Formula & System & Theory & Remark & Result \\
\hline
amorphous Ga-Zn mixed oxide with a molar Ga-to-Zn ratio of 1:5 & Zn atom (with a share of the trapped electrons; neighbours O at 1.92, 1.94 and 2.01 Å; nearest metal Zn at 2.47 Å; 4.43 Å from the defect) at interstitial H (charge -1; as a hydroxyl; nearest metals Ga at 2.2 Å, Ga at 2.5 Å, Zn at 2.6 Å, Zn at 2.6 Å and Zn at 2.9 Å) & LAK on r²SCAN geometries & such values missed their lab check; a learned potential made the glass; it may ionize in a larger cell; metals trap two of the electrons, and in HSE06 such forms are almost never as stable as charge +1 & ⁶⁷Zn quadrupolar coupling constant C_Q -22.6 MHz; EFG tensor asymmetry 0.80 \\
non-crystalline In–Ga–Zn oxide with [In]:[Ga]:[Zn] = 1:3:6 & Zn atom (bonded to 4 O; 3.85 Å from the defect) at an O vacancy (charge 0; the missing O was bonded to 1 Ga and 3 Zn; nearest metals Zn at 1.5 Å, Ga at 1.6 Å, Zn at 2.0 Å, Zn at 2.7 Å and Zn at 3.5 Å) & LAK on r²SCAN geometries & such values missed their lab check; a learned potential made the glass & ⁶⁷Zn quadrupolar coupling constant C_Q 22.1 MHz \\
amorphous In-Zn oxide (In:Zn = 1:5) & Zn atom (bonded to 4 O; 3.93 Å from the defect) at interstitial H (charge -1; as H on metal; nearest metals Zn at 1.7 Å, Zn at 1.7 Å, Zn at 2.9 Å, Zn at 3.1 Å and Zn at 3.2 Å) & LAK on r²SCAN geometries & such values missed their lab check; a learned potential made the glass; usually not the lowest form at this charge & ⁶⁷Zn quadrupolar coupling constant C_Q 19.4 MHz \\
amorphous Ga-Zn mixed oxide with a molar Ga-to-Zn ratio of 1:1 & Zn atom (bonded to 4 O; 3.85 Å from the defect) at interstitial H (charge +1; as a hydroxyl; nearest metals Ga at 2.4 Å, Zn at 2.5 Å, Ga at 2.6 Å, Zn at 3.1 Å and Zn at 3.1 Å) & HSE06 on r²SCAN geometries & such values missed their lab check; a learned potential made the glass; includes a lasting rearrangement of the glass & ⁶⁷Zn quadrupolar coupling constant C_Q -32.8 MHz \\